DFT results

Formula	System	Theory	Remark	Result
clean Ge(100)-p(2×2) with buckled dimers	Si atom (in Cl3Si; bonded to 3 Cl, and to Ge of the surface) of the adsorbed product of the step SiCl3* → SiCl2* + Cl* (earlier: Si2Cl6 dissociates at its bond to SiCl3; SiCl3 = trichlorosilyl), coverage 0.78 per nm²	r²SCAN+rVV10	the product may have lower forms	minimum bond distance r_min(Si–Cl) 2.03 Å; length of the longest silicon–chlorine bond 2.07 Å; Si(adsorbate)-Ge(surface) bond distance 2.39 Å; vertical distance above the highest heavy atom of the adsorbate-free surface 1.5 Å
clean InP(110) surface	Si atom (in Cl3Si; bonded to 3 Cl, and to P of the surface) of the adsorbed product of the step Si2Cl6 → SiCl3* + SiCl3* (SiCl3 = trichlorosilyl), coverage 0.68 per nm²	r²SCAN+rVV10	the product may have lower forms	minimum bond distance r_min(Si–Cl) 2.03 Å; length of the longest silicon–chlorine bond 2.07 Å; Si(adsorbate)-P(surface) bond distance 2.20 Å; vertical distance above the highest heavy atom of the adsorbate-free surface 1.5 Å